Simulation summary

rhombohedral Ge₂BiSbSe₆ (R3) by DFT-LDA (remark: doubtful: it includes the strain energy of another functional's geometry) → ΔH_mix relative to GeBiSe₃ (R-3) and GeSbSe₃ (R-3) 0.027 meV atom⁻¹